Computed values

| Crystal | Case | Functional | Remark | Bader charge of the reacting O atom at the transition state [e] | Bader charge of the reacting Si atom at the transition state [e] | Bader charge of the reacting H atom at the transition state [e] |
|---|---|---|---|---|---|---|
| amorphous SiO2 film surface carrying 4.1 fluorine atoms per nm² | etch step (*O)3SiF + H(g) → (*O)2SiHF + *O• (H• breaking the Si-O back bond, from the Si side), at a site where one Si atom starts bonded to F at 1.56, O at 1.61, O at 1.62, O at 1.63 Å, 1.45 nm² cell | r²SCAN+rVV10 | one patch of a glass that a learned potential made; one site of one small amorphous model; the surface is metastable, as it has a lower form | -1.21 | 3.27 | -0.58 |